First-principles data

With r2SCAN+rVV10, we obtain for niobium dioxide bromide (NbO2Br) (Ama2) a total magnetic moment per atom of 0.00 μ_B/atom. Calculations on a Te vacancy in lanthanum oxytelluride (La2O2Te) (I4/mmm) with r2SCAN, against HSE06's band edges yield a donor ionization energy of 0.60 eV, an acceptor CTL w.r.t. VBM of 2.78 eV and an ionisation energy of the defect's deepest level with respect to the closer band edge of 1.16 eV. Calculations on the (102) surface of CaCuN (P42/mmc) with r2SCAN meta-GGA yield a surface formation energy of 1.40 J/m^2. Calculations on 4H-SiC:Al ([Al] = 10^17 cm⁻³, growth temperature 1500 °C, anion share 1) with HSE06 defect energies in mass action (remark: in holes, at the solubility limit) yield a common logarithm of the doping limit per cubic centimetre of 18.08.